Simulation summary

Crystal  Space group  System  Method  Remark  Result
molybdenum (Mo)  Im3̄m, #229  F atom adsorption on the (110) surface, unreconstructed, with the step along [1-11], on the vicinal (5 4 -1) surface with terraces 11.5 Å wide, one F per 8.1 Å of step  RPBE on rescaled PBEsol geometries  not checked against measurements  energetic preference for the best step site over the best terrace site (positive for accumulation at steps) 0.70 eV; step energy change Δβ per unit length (F moved from terrace to step) -85 meV/Å; log₁₀ of the step/terrace Boltzmann population ratio per site at 25 °C (lowest-energy site of each, dilute limit) 11.9; log₁₀ of the step/terrace Boltzmann population ratio per site at 200 °C (lowest-energy site of each, dilute limit) 7.5; log₁₀ of the step/terrace Boltzmann population ratio per site at 400 °C (lowest-energy site of each, dilute limit) 5.3
ruthenium (Ru)  P6₃/mmc, #194  foreign Cu atom on the (0001) crystal face, unreconstructed, with the B step (close-packed, with a triangular microfacet), on the vicinal (01-19) surface with terraces 10.5 Å wide on average, between A and B steps in turn, one Cu per 8.1 Å of step  RPBE on rescaled PBEsol geometries  not checked against measurements  energetic preference for the best step site over the best terrace site (positive for accumulation at steps) 0.17 eV; step energy change Δβ per unit length (Cu moved from terrace to step) -21 meV/Å; log₁₀ of the step/terrace Boltzmann population ratio per site at 25 °C (lowest-energy site of each, dilute limit) 2.9; log₁₀ of the step/terrace Boltzmann population ratio per site at 200 °C (lowest-energy site of each, dilute limit) 1.8; log₁₀ of the step/terrace Boltzmann population ratio per site at 400 °C (lowest-energy site of each, dilute limit) 1.3
Ni  Fm-3m  solute Ag on the (111) surface, unreconstructed, with the A step (close-packed, with a square microfacet), on the vicinal (557) surface with terraces 12.0 Å wide, one Ag per 7.3 Å of step  r²SCAN+rVV10 on rescaled PBEsol geometries  not checked against measurements  energetic preference for the best step site over the best terrace site (positive for accumulation at steps) 0.43 eV; step energy change Δβ per unit length (Ag moved from terrace to step) -59 meV/Å; log₁₀ of the step/terrace Boltzmann population ratio per site at 25 °C (lowest-energy site of each, dilute limit) 7.3; log₁₀ of the step/terrace Boltzmann population ratio per site at 200 °C (lowest-energy site of each, dilute limit) 4.6; log₁₀ of the step/terrace Boltzmann population ratio per site at 400 °C (lowest-energy site of each, dilute limit) 3.3
Cu  Fm-3m  solute Pb on the (100) surface, unreconstructed, with the step along [011], on the vicinal (9 -1 1) surface with terraces 11.4 Å wide, one Pb per 7.6 Å of step  r²SCAN+rVV10 on rescaled PBEsol geometries  not checked against measurements  energetic preference for the best step site over the best terrace site (positive for accumulation at steps) 0.10 eV; step energy change Δβ per unit length (Pb moved from terrace to step) -13 meV/Å; log₁₀ of the step/terrace Boltzmann population ratio per site at 25 °C (lowest-energy site of each, dilute limit) 1.6; log₁₀ of the step/terrace Boltzmann population ratio per site at 200 °C (lowest-energy site of each, dilute limit) 1.0; log₁₀ of the step/terrace Boltzmann population ratio per site at 400 °C (lowest-energy site of each, dilute limit) 0.7